- Na2BrCl in P4/mmm, neutral interstitial lithium (Li(i)), 32-atom cell, from the pure elements: PW91 formation enthalpy 1.57 eV
- GeSi6C6Sn in Cm, neutral C-on-Si antisite (site 2 of 6), 42-atom cell, from the pure elements: PET-MAD-S 1.6 (machine-learned potential) formation enthalpy 3.47 eV
- TiNbCN in P4/mmm, neutral antisite nitrogen on the carbon sublattice (N(C)), 32-atom cell, from the pure elements: PBEsol (remark: doubtful) formation enthalpy -1.48 eV
- Hf3ZrO8 in Pmm2, neutral missing oxygen atom (v(O)) (site 3 of 6), 24-atom cell, from the pure elements: r2SCAN (remark: doubtful) formation enthalpy 6.51 eV
- HfTa2NbC4 in C2/m, neutral missing carbon atom (v(C)) (next to 1 Hf, 2 Nb and 3 Ta), 32-atom cell, from the pure elements: r2SCAN formation enthalpy 0.77 eV
- tellurium dioxide (TeO2) in P43212, neutral missing oxygen atom (v(O)), 24-atom cell, Te-rich: SevenNet-l3i5 (machine-learned potential) formation enthalpy 0.96 eV
- Zr3CN in R3c, neutral missing nitrogen atom (v(N)), 30-atom cell, from the pure elements: PET-OMat-S (machine-learned potential) formation enthalpy 3.73 eV
- Si7C in P-4m2, neutral missing silicon atom (v(Si)) (site 3 of 4), 32-atom cell, C-rich: LAK (remark: doubtful: it includes the strain energy of another functional's geometry) formation enthalpy 3.97 eV
- In2AlNP2 in P3m1, neutral missing aluminum atom (v(Al)), 24-atom cell, from the pure elements: LDA (remark: doubtful: it includes the strain energy of another functional's geometry) formation enthalpy 2.70 eV
- Zr3MoC4 in R-3m, neutral interstitial oxygen (O(i)), 32-atom cell, from the pure elements: LDA (remark: doubtful: it includes the strain energy of another functional's geometry) formation enthalpy -0.45 eV
- CuAu-type InGaAs2, neutral missing gallium atom (v(Ga)), 32-atom cell, from the pure elements: PBEsol formation enthalpy 3.26 eV
- LiAg2 in P-3m1, neutral missing silver atom (v(Ag)), 27-atom cell, Li-rich: PBE (remark: doubtful) formation enthalpy 0.65 eV
- GaAlPSb in R3m, neutral antisite aluminum on the phosphorus sublattice (Al(P)), 28-atom cell, from the pure elements: PBE (remark: doubtful: it includes the strain energy of another functional's geometry) formation enthalpy 2.23 eV
- Mg2SeTe in Pmn21, neutral antisite selenium on the tellurium sublattice (Se(Te)), 32-atom cell, from the pure elements: revTPSS (remark: doubtful: it includes the strain energy of another functional's geometry) formation enthalpy -0.87 eV
- Ge4SnSiN8 in R3m, neutral missing nitrogen atom (v(N)) (next to 3 Ge and 1 Sn), 28-atom cell, from the pure elements: MACE-MPA-0+D3(BJ) (machine-learned potential) formation enthalpy 1.89 eV
- WMo3S8 in Pmm2, neutral missing molybdenum atom (v(Mo)) (site 1 of 3), 24-atom cell, from the pure elements: PBE+D3(BJ) formation enthalpy 6.92 eV
- Ba2SnTiO6 in Amm2, neutral Ti interstitial, 30-atom cell, from the pure elements: r2SCAN (remark: doubtful: it includes the strain energy of another functional's geometry) formation enthalpy 4.16 eV
- Mo3Re in P4/mmm, neutral missing molybdenum atom (v(Mo)) (next to 8 Mo), 32-atom cell, Re-rich: PBEsol formation enthalpy 2.37 eV
- HfTaCN in R3m, neutral antisite carbon on the nitrogen sublattice (C(N)), 28-atom cell, from the pure elements: PBE (remark: doubtful: it includes the strain energy of another functional's geometry) formation enthalpy 1.30 eV
- InGaN2 in P3m1, neutral missing nitrogen atom (v(N)) (next to 1 Ga and 3 In), under +1% of biaxial strain in the (0001) plane (on the ordered crystal's own axes), 36-atom cell, from the pure elements: PBEsol formation enthalpy 1.64 eV
- TiSnS2Te2 in P3m1, neutral S interstitial, 24-atom cell, from the pure elements: r²SCAN+D3(BJ) formation enthalpy 0.17 eV
- MgCdAl4O8 in F-43m, neutral antisite magnesium on the aluminum sublattice (Mg(Al)), 28-atom cell, from the pure elements: LDA (remark: doubtful: it includes the strain energy of another functional's geometry) formation enthalpy 3.25 eV
- lautite (CuAsS), neutral missing sulfur atom (v(S)), 24-atom cell, from the pure elements: PET-MAD-S 1.6 (machine-learned potential) formation enthalpy 2.10 eV
- Al2PAs in P3m1, neutral missing arsenic atom (v(As)) (site 3 of 3), 48-atom cell, from the pure elements: PET-OMat-S+D3(BJ) (machine-learned potential) formation enthalpy 3.61 eV